First-principles data

When an interstitial N atom in wurtzite zinc oxide (#186) (Cs geometry, charge q = 0) is calculated with RPBE at r2SCAN's lattice, the d(N–O) at the defect is 1.373 Å.
When HfCl4 adsorbed on a full inhibitor layer of methanethiol (bound by MeSH → CH3S* + ½ H2; 6.1 per nm²), less one molecule per cell, on bare Cu(111) surface (1.48 nm² surface unit cell, gas-phase pressure of 10 Pa) is calculated with transition-state theory on rev-vdW-DF2//r2SCAN+rVV10 (remark: not checked against measurements; the inhibitors move aside, over an unknown barrier; with estimated vibrations), the log10 of the fractional coverage of physisorbed or chemisorbed intact molecules in equilibrium with the gas at 250 °C, not counting reactions is 0.0.
When a shorted capacitor of wurtzite GaN (0001) between N-ended WN(0001) electrodes (8 cation planes thick, NiAs-type WN strained to fit the film, abrupt single-domain model, planes counted from the interface that the polarization points away from) is calculated with r2SCAN+rVV10 (remark: not checked against measurements; an electrode reconstructed), the layer-projected DOS at the Fermi energy, cation layer 7 is 0.0050 per eV per cation and the layer-projected DOS at the Fermi energy, cation layer 8 is 0.0086 per eV per cation.
We ran RPBE on r2SCAN geometries on Co diffusion via vacancies in osmium (Os) (#194) (on the Os sublattice, in a pair with one Os vacancy) (remark: not checked against measurements) and found that its E$_{m}$ in the (001) plane is 2.67 eV, its upper bound on the migration barrier for three-dimensional diffusion is 2.79 eV, its highest transition-state energy among the impurity hops, referenced to the ground-state impurity–vacancy complex is 1.89 eV and its impurity–vacancy binding energy (positive if attractive) is 0.13 eV.